[mBEEF] CaLaY2In8 (space group No. 160): N(E) within ~0.4 eV of E_F = 0.545 states/eV per atom
[HISS] Sc3InGaN5 (space group No. 44): calculated direct band gap = 2.855 eV
[DFT (PBEsol)] MnRh2Al3 (space group No. 123), (101) facet, 11.2 Å film: N(E) within ~0.2 eV of E_F = 0.528 states/eV per atom, spin polarisation of the electronic states near the Fermi level = -41.78 %, largest single-site spin moment (m_max) = 2.780 Bohr magnetons
[hybrid DFT (HSE06)] La2Co2Ge2N (space group C2/m) (remark: doubtful: it includes the strain energy of another functional's geometry): formation energy per atom = -0.5 eV atom⁻¹
[HSEsol] WAg (space group Cmme), (010) surface, 8.9 Å film (remark: doubtful: it includes the strain energy of another functional's geometry): E_surf = 2.1 J m-2
[DFT (PBEsol)] HgSnBi2, (11-20)-cut slab, about 9 Å thick ({110} on the underlying cubic axes): cell parameter a = 7.470 Å, cell length b = 7.611 Å, nearest-neighbor distance averaged over all atoms = 3.040 Å, vertical height h between the lowest and highest atoms = 7.025 Å
[WC] AlSiCN (space group No. 156), (11-20) facet, 7.7 Å film: ionization potential (IP) = 5.2 eV
[hybrid DFT (HSE06)] In4AlAs5 (space group No. 82), (100) facet, 14.2 Å film: ionization potential (IP) = 4.9 eV
[DFT (r2SCAN)] HfS (hafnium monosulfide) (space group No. 109), (110) facet, 3.6 Å film: nearest-neighbor distance averaged over all atoms = 2.527 Å, vertical distance between the film's topmost and bottommost nuclei = 2.698 Å, min. internuclear distance = 2.496 Å
[hybrid DFT (HSE06)] MgTlO6I (space group No. 149), neutral He in an interstitial position, 27-atom cell: calculated largest gap near E_F = 2.092 eV, calculated energy separation between the highest filled and lowest empty states = 2.092 eV
[PET-MAD-S 1.6 (machine-learned potential)] MgZn3STe3 (space group No. 38): cell volume per atom = 27 Å^3/atom
[DFT (r2SCAN)] BaTiF6 (barium fluorotitanate) (space group No. 166), (11-20) facet, 14.8 Å film: E_surf = 0.3 J m-2
[r2SCAN+D3(BJ)-ATM] CaCuW2O8 (space group No. 2), neutral vacant O site (site 3 of 4), 36-atom cell: calculated largest gap near E_F = 1.002 eV, calculated energy separation between the highest filled and lowest empty states = 0.120 eV
[HSE06+D3(BJ)] Li2RuBr6 (space group P-31m) (remark: doubtful): calculated bandgap energy = 1.2 eV
[r2SCAN+SOC] CsRb2LaF6 (space group C2/m), (010) surface, 10.5 Å film (remark: doubtful: it includes the strain energy of another functional's geometry): E_surf = 0.2 J m-2
[hybrid DFT (HSE06)] AcLaTl2Te4 (space group No. 10): mean nearest-neighbour (NN) distance of tellurium for a coordination number of 6 = 3.412 Å
[DFT (PBEsol)] Pb4SSe2Te (space group No. 123), (110) facet, 12.3 Å film: E_surf = 0.1 J m-2
[DFT (PBEsol)] MgAg2SiS4 (space group I-42m), neutral Mg vacancy, 32-atom cell (remark: doubtful: the moment doesn't fit the electron count, so bands are partly filled on this k-mesh): total magnetic moment per cell = 0.760 Bohr magnetons, largest single-site spin moment (m_max) = 0.045 Bohr magnetons
[DFT (LDA)] Cs2AgGaCl6 (space group No. 225), (110) facet, 10.8 Å film: calculated bandgap energy = 1.5 eV
[r2SCAN+rVV10] TiNiSnS3, Sn-site Bi in a sheet, 1 in 6 (remark: doubtful): work function φ = 4.5 eV
[hybrid DFT (HSE06)] CsCoF3 (space group No. 194): cell parameter a = 6.340 Å, unit-cell edge length c = 5.405 Å, mass density = 4.391 g/cm³, nearest-neighbor distance averaged over all atoms = 2.279 Å, min. internuclear distance = 2.054 Å
[PBEsol+D3(BJ)] LaAuS2 (space group No. 12), (010) facet, 11.5 Å film: CBM depth below vacuum = 3.5 eV
[vdW-DF-cx] Bi2O2ClBr (space group No. 99), freestanding sheet, 1 layer (remark: doubtful): CBM depth below vacuum = 4.9 eV
[optPBE-vdW] palmierite-type strontium orthovanadate, Sr-site Rb (6-fold site), 1 in 12: total magnetic moment per cell = 1 Bohr magnetons, largest single-site spin moment (m_max) = 0.060 Bohr magnetons
[PET-MAD-S 1.6 (machine-learned potential)] Rb2MgCl2Br2 (space group I4/mmm): C44 = 6.89 GPa, ν_H = 0.274, longitudinal wave velocity of the polycrystalline aggregate = 3.337 km s⁻¹, v_t (polycrystal) = 1.862 km s⁻¹, Debye temperature (elastic) = 196.8 K
[MEAM (force field)] FePt3 (space group No. 194), (10-11) facet, 9.7 Å film: E_surf = 2.4 J m-2
[DFT (LDA)] In2Ga5P4As3 (space group No. 8), neutral vacant In site (site 1 of 2), 28-atom cell, from the pure elements (remark: doubtful: it includes the strain energy of another functional's geometry): formation energy E_f = 3.7 eV
[PET-OMat-S (machine-learned potential)] MgPbS2 (space group No. 166), (11-20) facet, 9.7 Å film: E_surf = 0.5 J m-2
[DFT (r2SCAN)] CoNiCu4 (space group No. 8), (010) facet, 4.9 Å film: N(E) within ~0.2 eV of E_F = 0.530 states/eV per atom, spin polarisation of the electronic states near the Fermi level = -37.42 %, largest single-site spin moment (m_max) = 2.087 Bohr magnetons
[EV93] CaZnO2 (space group No. 152), (10-10) facet, 15.7 Å film: calculated bandgap energy = 2.2 eV
[DFT (r2SCAN)] Al3As2Sb (space group No. 1), neutral vacant Al site (site 3 of 6), 24-atom cell, from the pure elements (remark: doubtful): formation energy E_f = 3.7 eV
[DFT (PBEsol)] LaRuCo2 (space group No. 160): cell volume per atom = 18 Å^3/atom